Q: What does PBEsol on HSE06 geometries give for Cd on Ge's site in diamond-cubic Ge (Fd-3m) (at the measured lattice, charge 0, spin 1, about C3v symmetry, nucleus: Ge with 3 Ge at 2.43 Å and 1 Cd at 2.51 Å, 4.17 Å from the atom with the most spin) (remark: probably depends on the cell's size; sensitive to the k-mesh; rough, as it's sensitive to the k-mesh; the isotropic part lacks core polarization)?
A: The isotropic hyperfine coupling A_iso of the ⁷³Ge nucleus is 1.92 MHz and the ⁷³Ge axial hyperfine parameter b (defined by A∥ = a + 2b) is 0.17 MHz.

Q: What does PBEsol on HSE06 geometries give for a silicon–gallium defect pair (Si(Ge)–Ga(Ge)) in rutile GeO2 (charge 0, spin 1/2, about Cs symmetry, nucleus: Ge with 6 O at 1.83 to 2.05 Å, 2.05 Å from the atom with the most spin) (remark: the isotropic part lacks core polarization)?
A: The isotropic hyperfine coupling A_iso of the ⁷³Ge nucleus is 4.38 MHz and the ⁷³Ge axial hyperfine parameter b (defined by A∥ = a + 2b) is 0.10 MHz.